Computed values

With rev-vdW-DF2, we obtain for an adlayer of CoCp on Co/Si-terminated CoSi2(110) (simulation cell of 1.21 nm² in the surface plane) (remark: not checked against measurements; the program warned about an electronic state) a mean reaction energy per adsorbate for forming the adlayer from Co(s), CH4(g) and H2(g), at 4.9 nm⁻² of 5.66 eV.
Calculations on acac/Mo(321) (1.67 nm² cell, acac: acetylacetonate) with rev-vdW-DF2 (remark: not checked against measurements; a forced packing, past saturation) yield an E_f/adsorbate (mean) at 4.2 per nm², gas references CH4, H2O and H2 of 3.20 eV, an E_f/adsorbate (mean) at 4.8 per nm², gas references CH4, H2O and H2 of 3.65 eV and an E_f/adsorbate (mean) at 5.4 per nm², gas references CH4, H2O and H2 of 4.23 eV.
Calculations on an adlayer of atomic I on Hf/N-terminated HfN(100) (1.03 nm² cell) with rev-vdW-DF2 (remark: not checked against measurements; lies above a mixture of thinner and denser layers in rev-vdW-DF2; the program warned about an electronic state) yield an average formation energy per adsorbate at a coverage of 6.8 nm⁻², relative to gas-phase I2 of -2.08 eV.
With r2SCAN+rVV10//rev-vdW-DF2, we obtain for a layer of SiH adsorbed on the silicon-terminated (10-11) face of hexagonal-phase MoSi2 (simulation cell of 1.07 nm² in the surface plane) (remark: not checked against measurements) an E_f per adsorbate at 13.1 nm⁻² (average, referenced to SiH4(g) and H2(g)) of -0.16 eV and an E_f per adsorbate at 14.1 nm⁻² (average, referenced to SiH4(g) and H2(g)) of -0.06 eV.